Computed values

When gaseous ZrF4 is calculated with ωB97X-D3(BJ), the dipole moment μ is 0.01 D. We ran PBE0-D3(BJ) on gaseous AlH2(Me-amd) (Me-amd: N,N'-dimethylacetamidinate) and found that its dipole moment μ is 4.54 D, its HOMO energy level is -6.38 eV, its theoretical HOMO-LUMO gap (E$_{LUMO}$ − E$_{HOMO}$) is 5.97 eV, its zero-point correction is 382.1 kJ mol⁻¹ and its absolute entropy at 298 K and standard pressure is 404 J/(mol K). We ran ωB97M-V without VV10//ωB97X-D3(BJ) on gaseous Mo(PhEt)(CO)2 (name: dicarbonyl(ethylbenzene)molybdenum) and found that its μ is 4.11 D. When gaseous MoCl(NMe2) (name: chloro(dimethylamido)molybdenum) is calculated with ωB97M-V without VV10//ωB97X-D3(BJ), the μ is 4.13 D. When gaseous RuBr4 is calculated with PBE0-D3(BJ), the electric dipole moment is 0.00 D, the HOMO energy level is -7.44 eV, the theoretical frontier orbital energy gap is 3.12 eV, the ZPE correction to the electronic energy is 9.1 kJ mol⁻¹, the S°_298 is 396 J/(mol K) and the harmonic IR peak position of the most intense band is 323 1/cm. We ran ωB97M-V without VV10//ωB97X-D3(BJ) on gaseous TiOI2 (name: diiodooxotitanium) and found that its μ is 0.63 D. When gaseous C12H26Br2GeN2 (SMILES CC1C(C)[N](C(C)(C)C)[Ge]([Br])([Br])[N]1C(C)(C)C) (from the crystal with space group P21/c, 4 formula units per primitive cell, hypothetical packing copied from the Si analogue, an ordered model of a disordered crystal) is calculated with rev-vdW-DF2, the dipole moment μ is 3.24 D, the mean distance between bonded germanium and bromine atoms is 2.350 angstrom and the mean distance between bonded germanium and nitrogen atoms is 1.818 angstrom. We ran ωB97M-V without VV10//ωB97X-D3(BJ) on gaseous AlMe3(NCMe) (name: (acetonitrile)trimethylaluminium) and found that its μ is 8.01 D. We ran PBE0-D3(BJ) on gaseous TaI3 and found that its electric dipole moment is 1.05 D, its HOMO energy level is -5.64 eV, its theoretical frontier orbital energy gap is 2.37 eV, its ZPE correction to the electronic energy is 4.2 kJ mol⁻¹, its S°_298 is 410 J/(mol K) and its harmonic IR peak position of the most intense band is 199 1/cm. We ran ωB97X-D3(BJ) on gaseous Zn(C2H5)(CH3O) and found that its dipole moment μ is 1.65 D. When gaseous NCl2 is calculated with PBE0-D3(BJ), the electric dipole moment is 0.69 D, the HOMO energy level is -7.92 eV, the theoretical frontier orbital energy gap is 4.36 eV, the ZPE correction to the electronic energy is 10.6 kJ mol⁻¹, the S°_298 is 271 J/(mol K) and the harmonic IR peak position of the most intense band is 728 1/cm. We ran PBE0-D3(BJ) on gaseous MoO2Cl and found that its dipole moment μ is 2.04 D, its HOMO energy level is -7.58 eV, its theoretical HOMO-LUMO gap (E$_{LUMO}$ − E$_{HOMO}$) is 3.74 eV, its zero-point correction is 18.7 kJ mol⁻¹ and its absolute entropy at 298 K and standard pressure is 321 J/(mol K). We ran ωB97M-V without VV10//ωB97X-D3(BJ) on gaseous SiCl(SH) (name: chloro(sulfanyl)silicon) and found that its μ is 1.71 D. When gaseous Si(SiH3)Cl3 is calculated with PBE0-D3(BJ), the electric dipole moment is 1.59 D, the HOMO energy level is -8.59 eV, the theoretical frontier orbital energy gap is 7.97 eV, the ZPE correction to the electronic energy is 80.2 kJ mol⁻¹, the S°_298 is 373 J/(mol K) and the harmonic IR peak position of the most intense band is 594 1/cm. We ran PBE0-D3(BJ) on gaseous CrO2(OiPr)2 and found that its electric dipole moment is 3.63 D, its HOMO energy level is -8.34 eV, its theoretical frontier orbital energy gap is 5.29 eV, its ZPE correction to the electronic energy is 536.9 kJ mol⁻¹, its S°_298 is 489 J/(mol K) and its harmonic IR peak position of the most intense band is 994 1/cm. We ran scalar-relativistic r2SCAN on an isolated pair of neutral Cl and Fe atoms (lowest electronic state found, positive if the Fe end is positive) and found that its dipole moment function μ(R) at R = 0.2 Å is -0.18 D, its dipole moment function μ(R) at R = 0.25 Å is -4.63 D, its dipole moment function μ(R) at R = 0.3 Å is -5.20 D, its dipole moment function μ(R) at R = 0.35 Å is -3.30 D, its dipole moment function μ(R) at R = 0.4 Å is -0.04 D and its dipole moment function μ(R) at R = 0.45 Å is 0.45 D. When gaseous GaH2(PH3) (name: dihydrido(phosphine)gallium) is calculated with ωB97M-V without VV10//ωB97X-D3(BJ), the μ is 3.54 D. When an isolated neutral Be–Fe atom pair (lowest electronic state found, positive if the Fe end is positive) is calculated with scalar-relativistic r2SCAN, the dipole moment function μ(R) at R = 0.1 Å is 2.25 D, the dipole moment function μ(R) at R = 0.125 Å is 2.33 D, the dipole moment function μ(R) at R = 0.15 Å is 2.33 D, the dipole moment function μ(R) at R = 0.2 Å is 2.27 D, the dipole moment function μ(R) at R = 0.25 Å is 2.25 D and the dipole moment function μ(R) at R = 0.3 Å is 2.26 D. We ran ωB97M-V without VV10//ωB97X-D3(BJ) on gaseous TiF2(NMe2)2 (name: bis(dimethylamido)difluorotitanium) and found that its μ is 3.31 D. We ran ωB97X-D3(BJ) on gaseous Pt(SiH2CH3)(CH3)(CO)2 and found that its dipole moment μ is 2.08 D. We ran PBE0-D3(BJ) on gaseous NbCl4(NHMe) and found that its electric dipole moment is 3.27 D, its HOMO energy level is -8.26 eV, its theoretical frontier orbital energy gap is 4.42 eV, its ZPE correction to the electronic energy is 155.6 kJ mol⁻¹, its S°_298 is 449 J/(mol K) and its harmonic IR peak position of the most intense band is 395 1/cm. We ran scalar-relativistic r2SCAN on an isolated neutral Na–Sn atom pair (lowest electronic state found, positive if the Sn end is positive) (remark: the basis may hold a barely bound electron too tightly) and found that its dipole moment function μ(R) at R = 0.2 Å is -1.36 D. When gaseous AlMe(SMe) (name: (methanethiolato)(methyl)aluminium) is calculated with ωB97M-V without VV10//ωB97X-D3(BJ), the μ is 1.38 D. When gaseous GaF3(AsH3) is calculated with PBE0-D3(BJ), the electric dipole moment is 6.01 D, the HOMO energy level is -9.69 eV, the theoretical frontier orbital energy gap is 8.21 eV, the ZPE correction to the electronic energy is 80.6 kJ mol⁻¹, the S°_298 is 385 J/(mol K) and the harmonic IR peak position of the most intense band is 703 1/cm. We ran PBE0-D3(BJ) on gaseous SnCl3(acac) (acac: acetylacetonato) and found that its electric dipole moment is 7.21 D, its HOMO energy level is -7.92 eV, its theoretical frontier orbital energy gap is 5.49 eV, its ZPE correction to the electronic energy is 306.2 kJ mol⁻¹, its S°_298 is 520 J/(mol K) and its harmonic IR peak position of the most intense band is 1647 1/cm. When gaseous Zn(C2H5)Cl is calculated with ωB97X-D3(BJ), the dipole moment μ is 2.61 D. When gaseous Ti(OSiMe3)4 is calculated with PBE0-D3(BJ), the electric dipole moment is 1.51 D, the HOMO energy level is -7.81 eV, the theoretical frontier orbital energy gap is 6.98 eV, the ZPE correction to the electronic energy is 1212.6 kJ mol⁻¹, the S°_298 is 937 J/(mol K) and the harmonic IR peak position of the most intense band is 940 1/cm. We ran rev-vdW-DF2 on gaseous In(C11H24N3)3 (C11H24N3 has SMILES CCN(CC)C(=NC(C)C)[N-]C(C)C) (from the crystal with space group C2/c, 2 formula units per primitive cell) and found that its dipole moment μ is 0.04 D and its mean distance between bonded indium and nitrogen atoms is 2.287 angstrom. We ran scalar-relativistic r2SCAN on an isolated neutral V–Zr atom pair (lowest electronic state found, positive if the Zr end is positive) and found that its dipole moment function μ(R) at R = 2 Å is 0.36 D. When gaseous MoCl5(NHMe) is calculated with PBE0-D3(BJ), the electric dipole moment is 4.53 D, the HOMO energy level is -8.25 eV, the theoretical frontier orbital energy gap is 3.06 eV, the ZPE correction to the electronic energy is 160.2 kJ mol⁻¹, the S°_298 is 473 J/(mol K) and the harmonic IR peak position of the most intense band is 386 1/cm. We ran PBE0-D3(BJ) on gaseous [InH2(SMe)]2 and found that its electric dipole moment is 0.03 D, its HOMO energy level is -7.21 eV, its theoretical frontier orbital energy gap is 6.40 eV, its ZPE correction to the electronic energy is 272.8 kJ mol⁻¹, its S°_298 is 475 J/(mol K) and its harmonic IR peak position of the most intense band is 1837 1/cm. When gaseous AlF3(C2H4) (name: (ethylene)trifluoroaluminium) is calculated with ωB97M-V without VV10//ωB97X-D3(BJ), the μ is 4.19 D.